HSE06 run on baddeleyite (ZrO2), carbon–lanthanum complex (CO–LaZr), charge 0, spin 1/2, on the O site with 4 Zr at a mean 2.21 Å, about C1 symmetry, nucleus: Zr with 6 O at 2.03 to 2.22 Å and 1 C at 2.54 Å, 2.54 Å from the atom with the most spin (remark: the isotropic part is numerically unsure by about 3 MHz; the isotropic part lacks core polarization) finished: A(⁹¹Zr) principal value (smallest in magnitude) = -36.7 MHz, intermediate-magnitude principal value of the ⁹¹Zr hyperfine tensor = -38.5 MHz, zirconium-91 principal hyperfine coupling (largest in magnitude) = -73.7 MHz
HSE06 run on HfZrO4 [Pc], Y on Hf's site next to a vacancy of O, polar orthorhombic phase, Hf and Zr in alternate (001) planes, charge 0, spin 1/2, on the O site with 2 Hf and 1 Zr at a mean 2.11 Å, about C1 symmetry, nucleus: Zr with 7 O at 2.04 to 2.28 Å, 3.54 Å from the atom with the most spin (remark: the isotropic part is numerically unsure by about 3 MHz; the isotropic part lacks core polarization) finished: A(⁹¹Zr) principal value (smallest in magnitude) = -11.8 MHz, intermediate-magnitude principal value of the ⁹¹Zr hyperfine tensor = -12.6 MHz, zirconium-91 principal hyperfine coupling (largest in magnitude) = -14.1 MHz